Computed values

We ran an independent-particle absorption spectrum (r²SCAN+rVV10, shifted to HSE06's gap) on RbBaTiNbO6 (P4mm) and found that its calculated energy of the absorption threshold above the fundamental gap is 1.42 eV, its birefringence at 589 nm is 0.110 and its 589 nm refractive index is 2.32.